DFT results

We ran r²SCAN on Pt5Fe4B (No. 1) and found that its ρ is 14.87 g/cm³, its E_coh is 5.49 eV per atom and its density of states at the Fermi energy is 0.581 per eV per atom. We ran r2SCAN+rVV10 on SnBe3Ca2As4 (No. 166) and found that its ρ is 4.44 g/cm³, its decomposition energy (negative if stable) is 19 meV atom⁻¹ and its E_coh is 3.89 eV per atom. When Sr10(O2)(PO4)6 (P-3) is calculated with r²SCAN, the ρ is 4.14 g/cm³, the decomposition energy (negative if stable) is -7 meV atom⁻¹ and the E_coh is 5.76 eV per atom. We ran r²SCAN on NiBa2Ge2 (No. 11) and found that its ρ is 5.33 g/cm³, its decomposition energy (negative if stable) is 63 meV atom⁻¹, its E_coh is 3.85 eV per atom and its density of states at the Fermi energy is 0.34 per eV per atom. We ran r2SCAN+rVV10 on AlIn2Mg3P3Se3 (No. 31) and found that its ρ is 3.67 g/cm³, its decomposition energy (negative if stable) is 68 meV atom⁻¹ and its E_coh is 3.68 eV per atom. We ran r²SCAN on GaFe22B6 (No. 225) and found that its ρ is 7.42 g/cm³, its decomposition energy (negative if stable) is 49 meV atom⁻¹, its E_coh is 5.04 eV per atom and its density of states at the Fermi energy is 0.76 per eV per atom. When ZnSc2Se4 (Pnma) is calculated with r2SCAN+rVV10, the ρ is 4.76 g/cm³, the decomposition energy (negative if stable) is 35 meV atom⁻¹ and the E_coh is 4.60 eV per atom. We ran r2SCAN+U+rVV10 on Cu2AlSi4O12H (No. 1) and found that its ρ is 3.48 g/cm³ and its decomposition energy (negative if stable) is 35 meV atom⁻¹. We ran r²SCAN on Al13Zn2Cu3Mo6 (No. 47) and found that its ρ is 5.99 g/cm³, its decomposition energy (negative if stable) is 80 meV atom⁻¹, its E_coh is 4.21 eV per atom and its density of states at the Fermi energy is 0.32 per eV per atom. We ran r²SCAN on AuIn (Fm-3m) and found that its ρ is 11.32 g/cm³, its E_coh is 3.11 eV per atom and its density of states at the Fermi energy is 0.33 per eV per atom. When NiNd2O4 (No. 139) is calculated with r2SCAN+U, the ρ is 7.56 g/cm³ and the decomposition energy (negative if stable) is 46 meV atom⁻¹. In experiments on CuSe (P63/mmc), the cohesive energy is 603 kJ/mol (heats of formation). In experiments on CuSe (klockmannite, P63/mmc), the density is 5.99 g/cm³ (natural mineral). When CuSe (No. 61) is calculated with r2SCAN+rVV10, the ρ is 6.68 g/cm³, the decomposition energy (negative if stable) is 102 meV atom⁻¹ and the E_coh is 3.49 eV per atom. When Na2Li2Zn3S5 (R3m) is calculated with r²SCAN, the ρ is 3.13 g/cm³, the decomposition energy (negative if stable) is 11 meV atom⁻¹ and the E_coh is 3.24 eV per atom. When NiFeP6 (No. 33) is calculated with r²SCAN, the ρ is 4.46 g/cm³, the decomposition energy (negative if stable) is 110 meV atom⁻¹ and the E_coh is 4.01 eV per atom. When NiCo2N (No. 20) is calculated with r²SCAN, the ρ is 8.18 g/cm³, the E_coh is 4.59 eV per atom and the density of states at the Fermi energy is 0.427 per eV per atom. When IrInBi12Y2O24 (No. 148) is calculated with r²SCAN, the ρ is 8.42 g/cm³, the decomposition energy (negative if stable) is 124 meV atom⁻¹ and the E_coh is 4.33 eV per atom. We ran r²SCAN on Ga2In6Ag2As7Te3 (No. 5) and found that its ρ is 5.66 g/cm³, its decomposition energy (negative if stable) is 55 meV atom⁻¹, its E_coh is 2.96 eV per atom and its density of states at the Fermi energy is 0.17 per eV per atom. We ran r2SCAN+rVV10 on ZnInAsSe (R3m) and found that its ρ is 5.44 g/cm³, its decomposition energy (negative if stable) is 49 meV atom⁻¹ and its E_coh is 3.06 eV per atom. Experimentally, CdS (P63mc) has a density of 4.87 g/cm³. Experimentally, CdS (phase not stated) has a cohesive energy of 128 kcal/mol (atomization energy per formula unit). When CdS (No. 136) is calculated with r2SCAN+rVV10, the ρ is 4.57 g/cm³, the decomposition energy (negative if stable) is 47 meV atom⁻¹ and the E_coh is 2.94 eV per atom. When AlTi14NbO32 (I-4m2) (no spin) is calculated with r2SCAN+U, the ρ is 3.93 g/cm³. When Zr8RbCl8 (No. 166) is calculated with r2SCAN+rVV10, the ρ is 4.10 g/cm³, the decomposition energy (negative if stable) is 43 meV atom⁻¹, the E_coh is 5.01 eV per atom and the density of states at the Fermi energy is 0.40 per eV per atom. We ran r2SCAN+rVV10 on Al6HgZr6C9Sb2 (No. 164) and found that its ρ is 5.99 g/cm³, its E_coh is 6.20 eV per atom and its density of states at the Fermi energy is 0.11 per eV per atom. We ran r²SCAN on NaB13C2 (Imma) and found that its ρ is 2.50 g/cm³, its decomposition energy (negative if stable) is -55 meV atom⁻¹ and its E_coh is 6.24 eV per atom. We ran GGA-PBEsol on Ti2Hf4C2N3 (No. 12) and found that its ρ is 10.97 g/cm³, its decomposition energy (negative if stable) is 63 meV atom⁻¹ and its density of states at the Fermi energy is 0.34 per eV per atom.